First-principles data

Within r2SCAN meta-GGA, an O atom (bonded to 2 In, 1 Ga and 1 Zn at 1.85 to 2.34 Å) in amorphous In-Ga-Zn oxide (In:Ga:Zn = 5:1:3) (defect-free, quenched sample 1) (remark: such values missed their lab check; a learned potential made the glass) is found to have a ¹⁷O NMR quadrupolar coupling parameter C_Q of -2.70 MHz and an electric field gradient asymmetry parameter of 0.78.

the gas-phase dissociative electron attachment e⁻ + MoCp(NH2) → Mo(NH2)⁻ + Cp was studied in PBE0-D3(BJ)//ωB97X-D3(BJ) (remark: not checked against measurements), where its thermochemical onset at 0 K equals 3.34 eV.

Within r2SCAN with HSE06 band edges, a B atom occupying a Cu lattice site in Cu₂O (Pn3̄m, cubic) (in the growth that favours it most, with chemical potentials relative to the elements of -4.19 eV for B and 0 eV for Cu) (remark: not checked against measurements) is found to have a defect formation energy ΔHD,q (q = +2, EF = EV) of 3.35 eV, a defect formation energy ΔHD,q (q = +1, EF = EV) of 3.74 eV, a defect formation energy ΔHD,q (q = 0, EF = EV) of 4.69 eV and a formation energy ΔEf with the Fermi level at the center of the bandgap of 4.69 eV.

Within HSE06 hybrid DFT, C on Si's site next to O on C's site in 3C-SiC (F-43m) (in its lowest form at each charge) (remark: not checked against measurements) is found to have a trace of the relaxation volume tensor for q = +1, EF at the VBM of -8.3 Å3, a V_rel (q = +1, EF = CBM) of -8.7 Å3, a dE_f/dε_∥ ((001) biaxial strain, tension positive, charge state +1, EF = E_VBM) of 159 meV/%, a rate of change of the formation energy with uniaxial-stress tensile strain along [110], q = +1, Fermi energy at the valence band edge, lowest value over orientations of -5 meV/% and a strain coefficient of the formation energy (tension positive) for uniaxial loading along [110] with free lateral relaxation, most positive over orientations, charge +1, Fermi level at EV of 173 meV/%.

Within r2SCAN+rVV10, Pt_6 on 2D hexagonal BN (monolayer) (lowest heaped or upright form) is found to have a d_min(Pt-Pt) in the cluster of 2.40 angstrom, a shortest bond length to surface N of 2.19 angstrom, a cluster net charge from Bader analysis of -0.15 e, a ms of the cluster (Hirshfeld, net) of 2.0 μB and a metal–support adhesion energy of the whole cluster, with the free cluster held in its adsorbed shape (positive if bound) of 3.37 eV.

Within DFT-LDA, tetragonal P42/nmc HfO₂ with Er substituting 12.5% of the cation sites and charge-compensating vacancies on 3.12% of the O sites (stress-free, one quasi-random Hf28Er4O62 cell) (remark: not checked against measurements; the tetragonal cell is distorted, and is tetragonal only on average) is found to have a mean optical dielectric constant of 5.07.

Within r2SCAN+rVV10, tricarbonyl(trimethylenemethane)ruthenium adsorbed on a full inhibitor layer of trimethoxy(propyl)silane (bound by Si(nPr)(OMe)3 → SiC6H15O3* + ½ H2; 1.8 per nm²), less one molecule per cell, on bare Pt(111) (1.67 nm² cell) is found to have a minimum interatomic distance between Ru of the adsorbed molecule and Pt of the substrate surface of 2.56 angstrom, a minimum interatomic distance between C of the adsorbed molecule and Pt of the substrate surface of 2.01 angstrom, a precursor Ru height relative to the top of the undisturbed layer (highest heavy atom) of -3.4 angstrom and a Q_Bader(adsorbate) of -0.08 e.

Within optB88-vdW//rev-vdW-DF2, the surface reaction SiI₃(a) → SiI₂(a) + I(a) on the Si termination of TiSi(210) (unit cell axes b < c < a) (remark: the same calculation in rev-vdW-DF2 missed its lab check; an adsorbate has partly split; further bonds break past the saddle) is found to have an activation barrier relative to the adsorbed reactant of 0.05 eV.

gaseous MnI(CO)2⁻ (quartet, anion of: dicarbonyliodomanganese) was studied in ωB97X-D3(BJ), where its zero point energy (ZPE) equals 0.409 eV, its lowest harmonic vibrational frequency equals 57 cm^-1 and its maximum harmonic vibrational wavenumber equals 1994 cm^-1.

tetragonal P42/nmc ZrO₂ with Y substituting 12.5% of the cation sites and charge-compensating vacancies on 3.12% of the O sites (clamped to the polar phase's (111) plane at 0% biaxial strain, in its own lowest orientation, one quasi-random Zr28Y4O62 cell) was studied in r2SCAN+rVV10 (remark: not checked against measurements; the tetragonal cell is distorted, and is tetragonal only on average), where its mean optical dielectric constant equals 4.93.

Within r2SCAN meta-GGA, Ag on Ni's site in B2 NiAl (Pm-3m) (remark: not checked against measurements) is found to have a triply degenerate eigenvalue of the elastic dipole tensor (> 0 for dilatation of the crystal) of 9.1 eV.

Within r2SCAN-D4//ωB97X-D3(BJ), the reactant complex of the gas-phase ligand exchange Pt(MeCp)(CH3)3 + AlCl3 → Pt(CH3)3Cl + Al(MeCp)Cl2 (singlet) (remark: not checked against measurements) is found to have a relative enthalpy at 298 K (vs. separated reactants) of -78.0 kJ mol⁻¹.

Within DFT-LDA, polar orthorhombic (Pca21) HfO2 with Ti on 6.25% of the cation sites (stress-free, one quasi-random Hf30Ti2O64 cell, uniform polarization reversal with the polar and spacer layers swapping roles) (remark: not checked against measurements) is found to have a ferroelectric switching barrier of 113.5 meV per formula unit, a total energy change on polarization reversal with the dopant configuration frozen of 0.0 meV per formula unit and a spontaneous polarization Ps (half the switched charge along c) of 57.5 μC/cm2.

the gas-phase dissociative ionization e⁻ + SiCl3(OiPr) → SiCl3 + OiPr⁺ (rearranged) + 2 e⁻ was studied in r2SCAN-D4//ωB97X-D3(BJ) (remark: not checked against measurements), where its thermochemical onset at 0 K equals 10.45 eV.

H at the bcc-Mo Σ17 (530)[001] symmetric tilt grain boundary (one solute atom per 0.87 nm²) was studied in RPBE (remark: the same calculation in r2SCAN missed its lab check), where its segregation energy at the most stable site, relative to an interstitial site in bulk Mo (negative = favorable segregation) equals -0.78 eV.

Within r2SCAN meta-GGA, a Zn atom (with a share of the trapped electrons; neighbours O at 1.94, 1.98 and 2.02 Å; nearest metal In at 2.80 Å; 2.51 Å from the defect) at interstitial H (charge -1; as a hydroxyl; nearest metals In at 2.3 Å, Zn at 2.4 Å, In at 2.5 Å, Zn at 2.5 Å and In at 2.7 Å) in amorphous In-Ga-Zn oxide (In:Ga:Zn = 4:1:1) (remark: a learned potential made the glass; it may ionize in a larger cell; metals trap two of the electrons, and in HSE06 such forms are almost never as stable as charge +1) is found to have an increase in s-electron count within the atomic sphere relative to the same atom without the defect of 0.07.

Within HSE06 hybrid DFT, Ir at a substitutional site in cubic diamond (C) (charge +1) (remark: from a small supercell, whose images affect the defect strongly) is found to have an Ir–C distance to the 4 nearest C neighbors of 1.82 angstrom and a stretching force constant between iridium and each of its 4 nearest carbon atoms of 36.2 eV/Å².

Within HSE06//r2SCAN+rVV10, initially bare wurtzite ZnO(101̄0) with 4.5 O/nm² each replaced by 2 Cl (1.34 nm² cell) (remark: a rebuilt layer, which a real surface needn't reach) is found to have a valence band edge of the slab, referenced to the vacuum level of -7.35 eV and an E_LUMO − E_vac of the slab of -4.84 eV.

Within r2SCAN + T-matrix and Boltzmann transport, a Zn atom occupying a Ga lattice site in zinc-blende GaP (charge -1, no free-carrier scattering, 1e20 defects/cm³) (remark: this method missed its lab check on dopants that give free carriers; the defect's scattering is probably a little low) is found to have a mean phonon scattering rate at 0.5 THz due solely to defect-induced IFC changes of 0.0010 ns⁻¹, a mean phonon scattering rate at 1 THz due solely to defect-induced IFC changes of 0.017 ns⁻¹, a mean phonon scattering rate at 1.5 THz due solely to defect-induced IFC changes of 0.11 ns⁻¹, a mean phonon scattering rate at 2 THz due solely to defect-induced IFC changes of 0.63 ns⁻¹ and a mean phonon scattering rate at 3 THz due solely to defect-induced IFC changes of 12 ns⁻¹.

the clean Cu(110) surface after uptake of 1.4 S atoms/nm² (0.72 nm² cell) was studied in r2SCAN+rVV10, where its N_broken (back bonds, per cell) equals 0.0.

A defect pair of the F interstitial and the H interstitial in quartz (SiO₂) (P3₂21, trigonal) (net spin 1 μB at charge -1 and 0 μB at charge -2) was studied in DD-r2SCAN (remark: one charge is never the lowest (negative U); the pair isn't bound at some charges), where its mass-weighted displacement ΔQ between charge states -1 and -2 equals 4.34 amu^½ Å and its ΔR_max between charge states -1 and -2 equals 0.45 angstrom.

Zn,O-codoped wurtzite GaN with 4.17% of the cation sites occupied by Zn and 4.17% of the anion sites by O (stress-free, one quasi-random Ga46Zn2N46O2 cell, lowest unconstrained path found for polarization reversal in 48 formula units) was studied in r2SCAN+rVV10 (remark: not checked against measurements), where its ferroelectric switching barrier equals 117.9 meV per formula unit.

Within r2SCAN meta-GGA, ZrO₂ (Pca2₁) doped with Ge at 3.12% of the cation sublattice (stress-free, one quasi-random Zr31GeO64 cell, single domain, axis 1 the long one and 3 along the polarization as counted from fluorite) (remark: not checked against measurements) is found to have a C44 of 81 GPa, a C55 of 72 GPa and a C66 of 109 GPa.

A Se atom occupying an O lattice site in m-HfO₂ (on the O site with 3 Hf neighbours at a mean 2.08 Å, net spin 0 μB at charge +2 and 1 μB at charge +1) was studied in r2SCAN meta-GGA (remark: it has rearranged away from the named sites; one charge is never the lowest (negative U); the host also self-traps holes; such energies were too low in their lab check), where its optical ionization energy (vertical) for hole detrapping from charge +2 equals 3.72 eV.